Calculated properties

formula & space group & system & functional & N(E) within ~0.2 eV of E$_F$ [states/eV per atom] \\
\hline
trigonal TaMo$_2$N$_3$(10$\bar{1}$0) surface & #162 & film 4.3 angstroms in thickness & DFT (r2SCAN) & 0.491 \\